First-principles data

HSE06 gives the H-La pair (H(i)–La(Hf)) in ordered Hf0.5Zr0.5O2 (Pc) (polar orthorhombic phase, Hf and Zr in alternate (001) planes, charge -1, spin 1/2, about C1 symmetry, nucleus: H with 1 O at 1.02 Å, 1 Hf at 2.42 Å and 1 La at 2.46 Å, part of the defect, 2.63 Å from the atom with the most spin) (remark: this charge is never the stable one) a ¹H principal hyperfine coupling constant (smallest in magnitude) of 2.13 MHz, a ¹H hyperfine parameter A_2 (principal values ordered by magnitude) of 4.74 MHz and a largest-magnitude principal value of the ¹H hyperfine tensor of 61.6 MHz.

r²SCAN+rVV10 gives a gain peak (mostly the antisymmetric C-H stretch of CH3 bonded to Si) in the infrared difference spectrum (after less before, reacting groups only, field normal to the surface, 20 cm-1 line width) of the step SiH3CH3(g) → SiH2CH3* + H* (at the two atoms of one dimer (bare Ge and bare Ge)) on otherwise H-covered Si(001)-2×1 (2.4 nm² cell) (remark: not checked against measurements; the product may have lower forms) an increase in infrared intensity per cell (equivalent single line of the same height) of 3.5 km/mol.